Calculated properties

reduced-density amorphous InGaZnO₄ (ρ = 5.24 g cm⁻³), O atom (bonded to 1 In, 1 Ga and 1 Zn at 1.88 to 2.06 Å), defect-free, quenched sample 3 by r2SCAN (remark: such values missed their lab check; a learned potential made the glass) -> electric quadrupole coupling constant C_Q of the O-17 nucleus -4.52 MHz, η_Q 0.86